At the PBEsol level, FeCo4Ni3 (space group P-4m2) shows a magnetic moment of 1.4 μB per atom. At the PBE+U level, Cd2MnV2O8 (space group Cmce) shows a magnetic moment of 0.4 μB per atom.